Simulation summary

r2SCAN+rVV10 shifted to the HSE06 gap predicts that rhombohedral AcBr2F (R3m) has a RI (long-wavelength limit) of 1.83, an optical dielectric constant of 3.35, an index of refraction n for 589 nm light of 1.86, a long-wavelength Δn of 0.003, a birefringence Δn at 589 nm of 0.003 and an Abbe number Vd of 38.